{"formula": "zirconium niobium arsenide ZrNbAs₂", "sg": "P6̄m2", "xc": "r²SCAN+rVV10", "formation energy from the elements [eV/atom]": -0.9}
{"formula": "iron cobalt palladium nitride FeCo₂PdN", "sg": "P4/mmm", "xc": "TM", "formation energy from the elements [eV/atom]": -0.1}
{"formula": "NbZr2TiN4", "sg": "Pmm2", "xc": "DFT-PBEsol", "formation energy from the elements [eV/atom]": -1.7}
{"formula": "Ni-Au-Zn-Cu compound Ni₆Au₃Zn₂Cu", "sg": "C2/m", "xc": "PET-OMat-S (machine-learned potential)", "formation energy from the elements [eV/atom]": -0.1}
{"formula": "calcium scandium lithium sulfide CaScLiS₃", "sg": "C2/m", "xc": "GAM", "remark": "doubtful: it includes the strain energy of another functional's geometry", "formation energy from the elements [eV/atom]": -1.5}
{"formula": "ordered Al₀.₂₅Ga₀.₇₅P₀.₇₅As₀.₂₅", "sg": "R3m", "xc": "r²SCAN+SOC", "formation energy from the elements [eV/atom]": -0.5}
{"formula": "copper aluminum chloride CuAlCl₄", "sg": "I4̄", "xc": "DFT-r2SCAN", "formation energy from the elements [eV/atom]": -1.4}
{"formula": "NiPd3In8", "sg": "Pm-3m", "xc": "DFT-PBEsol", "formation energy from the elements [eV/atom]": -0.4}
{"formula": "La5YO9", "sg": "P31m", "xc": "DFT (LDA)", "remark": "doubtful: it includes the strain energy of another functional's geometry", "formation energy from the elements [eV/atom]": -3.7}
{"formula": "scandium silver aluminum germanide Sc₃AgAl₃Ge₂", "sg": "P6̄2m", "xc": "DFT-PBEsol", "formation energy from the elements [eV/atom]": -0.6}
{"formula": "iron lead fluoride FePbF₆", "sg": "Fm3̄m", "xc": "DFT-HSE06", "remark": "doubtful: it includes the strain energy of another functional's geometry", "formation energy from the elements [eV/atom]": -2.3}
{"formula": "Ag₂GeSTe₂", "sg": "Cmc2₁", "xc": "PET-OMat-S (machine-learned potential)", "formation energy from the elements [eV/atom]": -0.1}